Simulation summary

## the aqueous cleavage of the Si-C bond of Si(CH2SiH3)F2-CH2SiH3 (a cluster model of SiC or SiCO) by acid hydrolysis with H3O⁺, 3 further explicit waters, etchant at 1 mol/L, direct path with no adduct
r2SCAN-D4/SMD//B3LYP-D4 results
remark: this method missed its lab check; probably too high, as the hydronium must stay beside the bond
maximum Gibbs energy rise from the reactants or any minimum to a later transition state at 25 °C: 192.4 kJ mol⁻¹
log10(k_Eyring/s⁻¹) per bond at 25 °C with 1 mol/L etchant: -20.9

## gas-phase dissociative electron attachment e⁻ + Mo(NtBu)2(NH2)2 → Mo(NtBu)(NH2)2 + NtBu⁻
ωB97M-V//ωB97X-D3(BJ) results
remark: not checked against measurements; far from the other functionals; a ground state's spin is unsure
thermodynamic threshold (T = 0 K): 4.42 eV

## osmium–bismuth neutral-atom pair in isolation, energetically most favorable electronic state identified
scalar-relativistic r2SCAN results
E_HOMO at R = 0.45 Å: -3.84 eV
E_HOMO at R = 0.5 Å: -4.05 eV
E_HOMO at R = 0.6 Å: -1.22 eV
E_HOMO at R = 0.7 Å: -2.17 eV
E_HOMO at R = 0.8 Å: -2.70 eV
E_HOMO at R = 0.9 Å: -3.51 eV

## cyclo[CH(SiI)CHCHCHCH](ad) → C5H5(ad) + SiI(ad) reaction on the Si termination of TiSi(210) (unit cell with b < c < a)
rev-vdW-DF2 results
remark: the saddle has no imaginary mode on a rigid slab; the saddle is mainly another motion than the bond's breaking
Si–C distance in the transition state, breaking bond: 2.01 Å
Q_ads^TS (Bader, net): -0.86 e
ZPE(TS) − ZPE(reactant state): -0.03 eV

## gas-phase ion-pair formation e⁻ + ReO2Me → Re(O)Me⁺ + O⁻ + e⁻
CCSD(T)//ωB97X-D3(BJ) results
remark: not checked against measurements; some of this molecule's thresholds have a large triples correction; a ground state's spin is unsure
thermodynamic threshold (T = 0 K): 13.86 eV

## one Br atom on free-standing monolayer h-BN with a four-atom hole (one N and its three neighbours) whose 6 rim atoms are replaced by O
r2SCAN+rVV10 results
remark: r2SCAN+rVV10 missed the one such barrier measured; the atom probably desorbs more easily than it passes
barrier to cross the sheet from the site where it first adsorbs: 1.71 eV

## tetragonal (P42/nmc) HfO2 with Ba on 3.12% of the cation sites and compensating vacancies on 1.56% of the O sites, clamped to the polar phase's (001) plane at 0% biaxial strain, in its own lowest orientation, one quasi-random Hf31BaO63 cell
r2SCAN+rVV10 results
remark: the tetragonal cell is distorted, and is tetragonal only on average
mass per unit volume: 10.312 g/cm^3
ω_eff of the polar phonons: 244 1/cm

## gas-phase reaction PH2(tBu) → PH(tBu) + H
CCSD(T)//PBE0-D3(BJ) results
bond dissociation energy at 298 K (as an enthalpy): 340.3 kJ mol⁻¹